DFT results

Within r2SCAN+rVV10 with HSE06 band edges, a missing hydrogen atom (VH) in C13H11ClCuN3 in Cmc21 (site 8b at 0.1 0.19 0.55, in equilibrium with the phases into which the crystal would decompose) (remark: further charges may be stable) is found to have a midgap formation energy of 2.00 eV.